α-cristobalite SiO2(101) at a hydroxyl coverage of 4.9 nm⁻² (one OH per silanol Si), reaction O-ZrI3* + H2O → O-ZrI2(OH)* + HI (co-reactant's ligand exchange; following O-H* + ZrI4 → O-ZrI3* + HI; the grafted Zr is bonded to one O and one OH of the surface), simulation cell of area 1.63 nm²; transition-state theory on HSE06-D3(BJ)//r2SCAN+rVV10 with a ωB97M-V cluster correction (remark: r2SCAN+rVV10 missed its lab check on barriers); lg(r/s⁻¹) per vacant site for reaction from the gas phase at 200 °C and 1 Torr 0.2; lg(r/s⁻¹) per vacant site for reaction from the gas phase at 300 °C and 1 Torr 0.5; lg(r/s⁻¹) per vacant site for reaction from the gas phase at 400 °C and 1 Torr 0.7; log_10 k(100 °C) for barrier crossing by the adsorbed reactant (k in s⁻¹) -3.0; log_10 k(200 °C) for barrier crossing by the adsorbed reactant (k in s⁻¹) 0.3; log_10 k(300 °C) for barrier crossing by the adsorbed reactant (k in s⁻¹) 2.4
Si(111) with a monolayer of H (one on each outermost Si atom), etch step (*Si)3Si(OCH3) + H2O(g) → (*Si)2Si(OCH3)(OH) + *SiH (H2O breaking the Si-Si back bond), in-plane cell area of 1.15 nm²; transition-state theory on HSE06-D3(BJ)//r2SCAN+rVV10 with a CCSD(T) cluster correction (remark: r2SCAN+rVV10 missed its lab check on barriers); log10 of the rate of passage through the TS in s⁻¹ per free site from the gas-phase reactant at 1 Torr and 25 °C -28.8; log10 of the rate of passage through the TS in s⁻¹ per free site from the gas-phase reactant at 1 Torr and 250 °C -15.4; log10 of the rate of passage through the TS in s⁻¹ per free site from the gas-phase reactant at 1 Torr and 600 °C -8.1; log10 of the forward rate constant (s⁻¹) at 25 °C, starting from the adsorbed reactant -23.1; log10 of the forward rate constant (s⁻¹) at 250 °C, starting from the adsorbed reactant -8.5
Ge(110) with a monolayer of H (one on each outermost Ge atom), etch step (*Ge)(*GeH)2Ge• + C2F6(g) → (*Ge)(*GeH)2GeF + CF3(CF2)(g) (the dangling bond taking F from C2F6), in-plane cell area of 1.36 nm²; transition-state theory on RPBE//r2SCAN+rVV10 (remark: r2SCAN+rVV10 missed its lab check on barriers; semilocal DFT tends to lower or remove radicals' barriers); log10 of the rate of passage through the TS in s⁻¹ per free site from the gas-phase reactant at 1 Torr and 25 °C -19.8; log10 of the rate of passage through the TS in s⁻¹ per free site from the gas-phase reactant at 1 Torr and 250 °C -10.3; log10 of the rate of passage through the TS in s⁻¹ per free site from the gas-phase reactant at 1 Torr and 600 °C -5.0
bare Al(111) surface, reaction W(CO)6 → W(CO)5* + CO* (dissociative adsorption), surface supercell of 1.10 nm²; transition-state theory on RPBE//r2SCAN+rVV10 (remark: r2SCAN+rVV10 missed its lab check on barriers); log rate (base 10, s⁻¹ per free site) with the gas at 1 Torr as the initial state, at 100 °C -21.8; log rate (base 10, s⁻¹ per free site) with the gas at 1 Torr as the initial state, at 200 °C -17.5; log rate (base 10, s⁻¹ per free site) with the gas at 1 Torr as the initial state, at 300 °C -14.6; log rate (base 10, s⁻¹ per free site) with the gas at 1 Torr as the initial state, at 400 °C -12.5